Calculated properties

bare Mo(110) versus amorphous Si3N4 with 4.3 NH2 and 4.3 NH per nm², initial uptake of tricarbonyl(cycloheptatriene)molybdenum after the inhibitor ethanol (100 Pa; a layer with a one-molecule gap in each cell wherever it stays), precursor at 10 Pa by transition-state theory on rev-vdW-DF2//r2SCAN+rVV10 (no better than guessing on published processes) (remark: this method missed its lab check on sticking probabilities; first steps on ideal surfaces, not a film's selectivity; one patch of a glass that a learned potential made; the slab has a lower form; this approach missed its lab check on selectivity; uptake on Mo(110) is rough; uptake on Si3N4 is rough) => log10 uptake rate on Mo(110) minus log10 uptake rate on Si3N4 at 150 °C -2.5, log10 uptake rate on Mo(110) minus log10 uptake rate on Si3N4 at 250 °C -2.5, log10 uptake rate on Mo(110) minus log10 uptake rate on Si3N4 at 350 °C -2.5